Computed values

## Ag₃InAl₂Se₆ [I4̄]
PET-MAD-S 1.6 (machine-learned potential) results
lowest Γ-point phonon frequency excluding acoustic modes (imaginary reported as negative): 27.56 cm^-1

## LaRu₂FeO₆ [R3]
PET-OMat-S (machine-learned potential) results
lowest Γ-point phonon frequency excluding acoustic modes (imaginary reported as negative): 80.17 cm^-1

## MnNi₆Cu [P4/mmm]
MACE-MPA-0 (machine-learned potential) results
lowest Γ-point phonon frequency excluding acoustic modes (imaginary reported as negative): 140.7 cm^-1

## InAl4P4As [Imm2]
GFN1-xTB (tight binding) results
lowest Γ-point phonon frequency excluding acoustic modes (imaginary reported as negative): 38.40 cm^-1